At the PBEsol on HSE06 geometries level, the Zn_{Si}–Sn_{Si} pair in diamond cubic Si (charge -1, spin 1/2, about C3v symmetry, nucleus: Si with 3 Si at 2.34 to 2.35 Å and 1 Sn at 2.53 Å, 2.53 Å from the atom with the most spin, mean of 3 alike) shows a spin density integrated over the atom's Voronoi cell of 0.034 electrons. At the HSE level, Ni_{Si} in 4H-SiC in P6_3mc (4H polytype, charge -1, spin 3/2, on the hexagonal site of Si, about C3v symmetry, nucleus: Si with 4 C at 1.88 to 1.89 Å, 6.17 Å from the atom with the most spin, mean of 3 alike) shows a spin density integrated over the atom's Voronoi cell of 0.002 electrons and a net p-electron spin within the atom's projector augmented-wave sphere of 0.001 electrons. At the DD-PBE0 on HSE06 geometries level, interstitial C in monoclinic HfO2 in P21/c (charge -1, spin 1/2, about C1 symmetry, nucleus: Hf with 7 O at 2.11 to 2.31 Å and 1 C at 2.17 Å, 2.17 Å from the atom with the most spin) (remark: this charge is never the stable one) shows a spin density integrated over the atom's Voronoi cell of 0.022 electrons.